Simulation summary

Task: estimate the r²SCAN result for the Cu_i defect in Cu3 La3 Ni2 (space group Cmcm).
Answer: binding energy of a single interstitial Cu atom -0.58 eV, relaxation volume Ω_rel of an interstitial copper atom 13.4 Å3 and net cell magnetic moment change ΔM for one added Cu atom 0.00 μ_B

Q: What does r²SCAN give for Mg1 Ni3 Si2 (space group P6_3/mmc)?
A: The mean atomic volume is 12.2 Å3/atom.

Q: What does G₀W₀@r²SCAN (with r²SCAN's spin-orbit coupling added) give for Ca9 O2 Sn3 (space group P-3m1)?
A: The calculated Eg^dir (G0W0+SOC) is 0.78 eV and the calculated G₀W₀+SOC gap difference Eg(direct) − Eg(fundamental) is 0.07 eV.

Task: estimate the r²SCAN+rVV10 result for Cu6 Ti1 Zn1 (space group C2/m).
Answer: magnetic moment 0.00 Bohr magnetons per atom

Q: What does r²SCAN+rVV10 give for Ba12Pd5Cu (space group C2/m)?
A: The shear modulus G is 6 GPa and the Young's modulus of elasticity is 15 GPa.

Task: estimate the r²SCAN result for the (20-3) surface of KBa7Sr8O16 (space group C2/m).
Answer: specific surface energy 0.66 J m-2

Q: What does r²SCAN give for Ac1 Ga1 O3 (space group Pm-3m)?
A: The separation between the STH level and the top of the valence band is 1.23 eV and the hole self-trapping energy is 0.426 eV.

Q: What does r²SCAN give for Pr3 Ru1 Si3 (space group C2/m)?
A: The shear modulus G is 51 GPa and the Young's modulus of elasticity is 125 GPa.